First-principles data

| compound | space group | theory | resistivity at 300 K [μΩ cm] |
|---|---|---|---|
| orthorhombic TiTaNbMo₃ | #35 | r2SCAN | 15.2 |
| tetragonal BaZnSnSi₂ | #119 | r2SCAN | 42.4 |